1. monoclinic-phase (001) HfO2 on top of a-SiO2, Hf atom (bonded to 7 O at 2.04 to 2.21 Å; 3.4 Å from the defect's centre; 4.1 Å into the monoclinic HfO2 from the interface) at interstitial H (charge +1; 4.8 Å into the monoclinic HfO2 from the interface) in a stack: HSE06 (remark: one small model of the interface) ground-state Hf partial charge from intrinsic atomic orbitals 1.54 e